compound; symmetry; case; expt.; theory; calculated Eg [eV]
K6NiPtH2S4O12Cl4; Cm; start: HSE06; -; GW (G0W0@HSE06); 5.09
WMoTeSe₃; P3m1, trigonal; -; -; HSE06 hybrid DFT; 1.19
Na₂CaMn₂GeV₂O₁₂; I4₁/acd, tetragonal; -; -; HSE06 hybrid DFT; 2.65
SnS; Pnma, orthorhombic; -; band gap = 1.1 eV (orthorhombic, approximate); QSGW; 1.21